[PW6B95-D3(BJ)//ωB97X-D3(BJ)] Hf(CH3)3Cl + Al(CH3)3 → Hf(CH3)4 + Al(CH3)2Cl (gas-phase ligand exchange) (remark: not checked against measurements): reaction enthalpy at 298 K = 42.7 kJ/mol
[harmonic transition-state theory on optB88-vdW//rev-vdW-DF2] reaction AlH3(N(CH3)3)* → AlH3* + N(CH3)3* on Al-terminated γ-TiAl(110) precovered with 17.5 Al per nm², 1.37 nm² cell (remark: the same calculation in rev-vdW-DF2 missed its lab check on clean surfaces' barriers; may be too fast, as any rise to the separated fragments isn't counted): log10 of the forward rate constant in s⁻¹ (200 °C) = 4.7, log10 of the forward rate constant in s⁻¹ (300 °C) = 6.2, log10 of the forward rate constant in s⁻¹ (400 °C) = 7.3, log10 of the reaction probability per collision from the gas (300 °C) = -0.6
[r2SCAN+rVV10] otherwise bare AlN(10-10) surface, reaction GaCl2* + H* → GaCl* + HCl(g) (elimination from an adsorbed fragment; the group's Cl leaves with the other site's H) at two bonded surface atoms (Al-H and N-GaCl2), 1.23 nm² cell (remark: not checked against measurements; the products lie above the transition state; the saddle covers only part of the step; the surface rearranged as it relaxed): activation barrier = 0.12 eV, overall barrier (largest rise from any state to a later one, desorption included) = 2.26 eV
[hybrid DFT (HSE06)] CaF2 in Fm-3m, Na on Ca's site next to a vacancy of F, in its lowest form at each charge (remark: the supercell may bias an open shell's anisotropy; not checked against measurements): change in formation energy at a hydrostatic volume change of -1.5% (charge +1, Fermi level at the valence band top) = 10 meV, change in formation energy at a hydrostatic volume change of +1.5% (charge +1, Fermi level at the valence band top) = -18 meV, change in formation energy at -2% biaxial strain in the (001) plane in the most favourable orientation (charge +1, Fermi level at the valence band top) = 0 meV, change in formation energy at +2% biaxial strain in the (001) plane in the most favourable orientation (charge +1, Fermi level at the valence band top) = -40 meV, change in formation energy at -1% strain under uniaxial stress along [110] in the most favourable orientation (charge +1, Fermi level at the valence band top) = -7 meV, change in formation energy at +1% strain under uniaxial stress along [110] in the most favourable orientation (charge +1, Fermi level at the valence band top) = -7 meV
[rev-vdW-DF2] elementary step CC(O)CO* + * → CC(C)O* + O* on Ir(100): C-O distance in the transition state (breaking bond) = 1.96 Å, magnitude of the transition state's imaginary frequency (rigid slab) = 384 cm-1, net Bader charge on the adsorbate in the transition state = -1.17 e, zero-point correction to the forward barrier = -0.04 eV
[r2SCAN+rVV10] porous organosilicate glass (SiCOH) with two methyl groups to three Si (modelled as Si27C18O45H54), reaction Si-CH3 + CH3OH → Si-OCH3 + CH4 of one molecule with one Si-CH3 bond, at one 1.84 Å bond picked as typical, with the attacked Si bonded to 3 O and 1 C, and the leaving C to 3 H and 1 Si at angles of 111°, 111° and 111° to the bond, in the product (remark: the glass is a bond-switching model): Bader charge of the attacked Si = 3.26 e, Bader charge of the molecule's O = -1.39 e
[DFT (r2SCAN)] zb-ZnO:Li,In with Li on 16.7% and In on 16.7% of cation sites, stress-free, one quasi-random Zn32Li8In8O48 cell (remark: not checked against measurements): energy relative to the wurtzite phase = 8.3 meV per formula unit
[r2SCAN+rVV10] a-Si3N4 (4.3 F nm⁻², 4.3 NH nm⁻²), etch step (*N)SiF3 + HF(g) + H2O(g) → *NH + H2O(g) + SiF4(g) (HF breaking the last Si-N back bond, with H2O as the proton's relay; once the site has reacted with 2 HF), at the Si that starts bonded to F at 1.57, F at 1.57, F at 1.58 and N at 1.68 Å, whose 1.68 Å bond breaks, 1.16 nm² cell (remark: not checked against measurements; one patch of a glass that a learned potential made; one site of one small amorphous model; the reference surface relaxed to a lower form; the surface is metastable, as it has a lower form): co-adsorption energy of both molecules before reaction (negative if bound) = -1.20 eV
[DFT (r2SCAN)] a-InZnO (In:Zn = 2:1), O atom (bonded to 2 In and 2 Zn; 3.50 Å from the defect) at interstitial H (charge +1; as a hydroxyl; nearest metals Zn at 2.3 Å, In at 2.6 Å, In at 2.7 Å, In at 2.7 Å and In at 2.8 Å) (remark: not checked against measurements; a learned potential made the glass; the structure isn't a minimum in HSE06; without the cell's charged background, about 0.2 eV higher per unit of positive charge; with the core hole its sign may differ): initial-state O 1s binding-energy shift (relative to its element's mean in the defect-free film) = 0.34 eV, initial-state O 1s binding-energy shift (relative to the same atom without the defect) = 0.04 eV
[r2SCAN with HSE06 band edges + a hydrogenic model with r2SCAN's band mass] zinc-blende boron monophosphide in F-43m, Se_P (remark: this method missed its lab check): transition level above valence band (+1/0) = 1.91 eV, transition level below conduction band (+1/0) = 0.06 eV
[r2SCAN with semicore states] melt-quenched amorphous InGaZnO4 (quench rate 3 K/ps), O atom (bonded to 2 In and 2 Zn at 1.88 to 2.43 Å), defect-free, quenched sample 6 (remark: such values missed their lab check; a learned potential made the glass): quadrupole coupling C_Q of ¹⁷O = 4.18 MHz
[hybrid DFT (HSE06)] m-hafnium(IV) oxide, (Ca_Hf + W_Hf) complex, charge +1, spin 1/2, about C1 symmetry, nucleus: O with 2 Hf at 2.09 to 2.22 Å and 1 Ca at 2.27 Å, with the most spin (remark: this charge is never the stable one): principal ¹⁷O hyperfine value (smallest in size) = 80.2 MHz, principal ¹⁷O hyperfine value (middle in size) = 81.3 MHz, principal ¹⁷O hyperfine value (largest in size) = -291 MHz, core-polarization part of the isotropic ¹⁷O hyperfine coupling = 105 MHz
[ωB97X-D3(BJ)] entrance-channel complex of the gas-phase Ga(CH3)(NH2)2 + NH3 → Ga(NH2)3 + CH4 protolysis, singlet: Ga-C distance (bond that the reaction breaks) = 1.98 Å, Ga-C Mayer bond order (bond that the reaction breaks) = 1.07, H-N distance (bond that the reaction breaks) = 1.01 Å, H-N Mayer bond order (bond that the reaction breaks) = 0.97, Ga-N distance (bond that the reaction forms) = 2.16 Å, Ga-N Mayer bond order (bond that the reaction forms) = 0.40
[r2SCAN+rVV10] non-crystalline ZrO2, reaction Zr-O + CH3OH → Zr-OCH3 + H-O of one molecule with one Zr-O bond, at one 2.05 Å bond picked as typical, with the attacked Zr bonded to 6 O, and the leaving O to 3 Zr at angles of 99° and 125° to the bond (remark: this method missed its lab check on reaction energies; a learned potential made the glass; other bonds change too; the search is unsure in glasses with a metal; the molecule splits at another bond first): reaction energy (from the free gas and the empty glass, negative if favourable) = 2.27 eV
[r2SCAN molecular dynamics] α-cristobalite SiO2(101) with 4.9 single silanols per nm², one impact of a neutral 50 eV Ar atom, incident along the normal, aimed at a point 0.1 Å from the highest Si atom, on a line that passes 0.87 Å from O at the top and 1.68 Å from H 0.1 Å above the top, slab at 0 K (remark: not checked against measurements; a longer run might end differently; one trajectory, not a mean): number of the slab's bonds left broken (between the atoms that remain, after relaxing) = 3, number of new bonds in the slab (between the atoms that remain, after relaxing) = 4
[RPBE//r2SCAN+rVV10] bare α-Al2O3(1-102), etch step (*F)2(*O)(*OH)2AlF → the surface without it + AlF3(g) (AlF3 leaving; once the site has reacted with 3 HF), 1.22 nm² cell (remark: not checked against measurements; it's only for a move to another site; the saddle may be that of another motion): activation barrier = 1.96 eV, reverse barrier (from an intermediate) = 2.18 eV
[r2SCAN+rVV10] a free-standing (210) film of 8 cation layers cut from antipolar orthorhombic (Pbca) Hf0.5Zr0.5O2, indexed on a 10.0 × 5.2 × 5.1 Å cell, Hf and Zr in alternate planes, with 6 H2O taken up on each face per 73 Å² cell (remark: not checked against measurements; sensitive to the arrangement of H; the k-mesh can miss a band edge): electron affinity (from the bulk band edge, face with the higher vacuum level) = 1.92 eV, electron affinity (from the bulk band edge, face with the lower vacuum level) = 1.76 eV
[optB88-vdW//rev-vdW-DF2] on W(110), the step W(cyclo-CCHCHCHCHCH)(C6H6)(a) → W(C6H6)(a) + cyclo-CCHCHCHCHCH(a) (remark: this method puts whole depositions too far uphill; an adsorbate's ring lies on the surface, and has nearly left its metal): reaction energy (each species adsorbed separately) = 0.33 eV
[optB86b-vdW on r2SCAN geometries] orthorhombic molybdenum mononitride (MoN) in Pnma, Sc_Mo (remark: not checked against measurements; the perfect host can distort, which makes this less sure): solution energy (against bulk Sc and bulk Mo) = -2.55 eV
[r2SCAN-D4//ωB97X-D3(BJ)] gaseous Sc(iPr)Cl2, name: dichloro(isopropyl)scandium (remark: not checked against measurements): vertical ionization energy = 8.49 eV, adiabatic ionization energy (the cation is rearranged) = 7.71 eV, vertical electron affinity = 0.76 eV, adiabatic electron affinity (the anion is rearranged) = 1.15 eV, anion vertical detachment energy (the anion is rearranged) = 1.57 eV
[DFT-PBEsol] Mg substituting for Al at the Σ3 (111)[1-10] symmetric tilt grain boundary in CsCl-type NiAl, one solute atom per 0.57 nm² (remark: not checked against measurements): segregation energy from a substitutional site in bulk NiAl (negative if bound) (most stable site) = -0.31 eV
[r2SCAN molecular dynamics] partially F-substituted H–Si(111), one H per top Si atom before 7.8 H→F exchanges per nm², one impact of a neutral 25 eV Ar atom, incident along the normal, aimed at a point 0.1 Å from the highest Si atom, on a line that passes 0.10 Å from F 1.6 Å above the top and 0.10 Å from Si at the top, slab at 0 K, depths below the host's highest atom, negative above it (remark: one trajectory, not a mean): distance from the projectile to its nearest atom (at 91.9 fs) = 3.12 Å, distance from the projectile to its nearest atom (at 132.7 fs) = 2.83 Å, distance from the projectile to its nearest atom (at 174.7 fs) = 2.78 Å, distance from the projectile to its nearest atom (at 216.7 fs) = 3.00 Å, distance from the projectile to its nearest atom (at 258.7 fs) = 3.24 Å, distance from the projectile to its nearest atom (at 300.7 fs) = 3.63 Å
[rev-vdW-DF2//r2SCAN+rVV10] fluorinated wurtzite ZnO (10-10) surface with an F coverage of 11.9 nm⁻², ligand transfer F* + CH3COCl → Cl* + CH3COF, which hands Cl to a top Zn atom (originally bonded to 4 F and 1 O), 1.34 nm² cell (remark: not checked against measurements; other bonds change too; the surface is metastable, as it has a lower form): adsorption energy before reaction (negative if bound) = -0.70 eV
[RPBE ΔSCF on r2SCAN+rVV10 geometries] clean (111) surface of copper, surface Cu atom (bonded to 9 Cu, and to P of the adsorbate; 0.3 Å above the adsorbate-free surface's top heavy atom) beside intact adsorbed P(NMe2)3, coverage 1.14 per nm² (remark: its lab check passed, but had no case like this): core-level Cu 2p3/2 binding energy (from the Fermi level, calibrated to one measured line) = 932.97 eV, core-level Cu 2p3/2 binding-energy shift (relative to the substrate's own line) = 0.16 eV
[HSE06-D3(BJ) on r2SCAN+rVV10 geometries] AbC BaC-stacked PtSSe on PtS2, with PtSSe ordered Se-Pt-S from the bottom, sites lettered from the bottom, anions in capitals, strained to a common lattice (remark: not checked against measurements; sensitive to the layer spacing, which this method didn't relax): energy relative to AbC AcB stacking = 17.83 meV per unit cell
[r2SCAN-D4/SMD//B3LYP-D4] the aqueous cleavage of the Si-O bond of Si(CH2Cl)(CH3)2-OSiH3 (a cluster model of a silylated oxide or low-k film) by HF, 3 further explicit waters, etchant at 1 mol/L, associative path (remark: this method missed its lab check; the change with temperature is unreliable): log10 of the Eyring rate per bond in s⁻¹ (80 °C, 1 mol/L of etchant) = -2.7
[binary-encounter-Bethe (BEB) theory on G0W0 levels//ωB97X-D3(BJ)] gaseous BFI2, name: fluorodiiodoborane (remark: not checked against measurements): electron energy at the peak of the ionization cross section = 61 eV
[HSE06 on r2SCAN+rVV10 geometries] Sb-doped 2H-MoS2 (P63/mmc, 6.25% of S sites substituted, 2.3×10²¹ cm⁻³), bulk layered crystal, periodic array of neutral dopants, at the undoped r2SCAN+rVV10 lattice, no spin-orbit coupling (remark: not checked against measurements; unreliable, as the coarse k-mesh may polarize the carriers falsely; its carriers just fill a band of the ordered array, and might be free in a random alloy): spin splitting of the valence band edge (minority minus majority) = 0.079 eV, spin splitting of the conduction band edge (minority minus majority) = 0.050 eV
[r2SCAN+rVV10] Pca2₁ ZrO2 with Sc on 3.12% and V on 3.12% of the cation sites, stress-free, one quasi-random Zr30ScVO64 cell, uniform polarization reversal with oxygen crossing the cation planes, through Pbcm: mean travel of the anions relative to the cations = 0.741 Å, effective charge of an anion over its travel = -2.03 e
[hybrid DFT (HSE06)] 4H-carborundum, (Ga_Si + Ga_Si) complex, 4H polytype, charge -1, spin 1/2, on the hexagonal site of Si and the hexagonal site of Si, about Cs symmetry, nucleus: Si with 4 C at 1.85 to 1.90 Å, 3.56 Å from the atom with the most spin, mean of 2 alike: net spin on the atom (in its Voronoi cell) = -0.001 electrons, net s spin on the atom (in its PAW sphere) = -0.001 electrons, net p spin on the atom (in its PAW sphere) = -0.003 electrons, net d spin on the atom (in its PAW sphere) = 0.003 electrons
[r2SCAN+rVV10] freestanding anatase (I41/amd) TiO2 (101) slab with 6 cation layers, 2×1 cell, bare, doped with 2 Sm for Ti and 1 O vacancy per 39 Å² cell, dopants in the second cation layer (remark: this method missed its lab check): segregation energy from the film's middle (negative if favorable) = -0.226 eV per Sm
[LAK on r2SCAN geometries] amorphous In-Ga-Zn oxide (In:Ga:Zn = 2:1:2), Zn atom (bonded to 4 O; to 5 O without the defect; 3.17 Å from the defect) at an O vacancy (charge +2; the missing O was bonded to 3 In; nearest metals In at 2.3 Å, In at 2.4 Å, In at 2.5 Å, Zn at 3.2 Å and In at 3.4 Å) (remark: such values missed their lab check; a learned potential made the glass; includes a lasting rearrangement of the glass): quadrupole coupling C_Q of ⁶⁷Zn = 25.8 MHz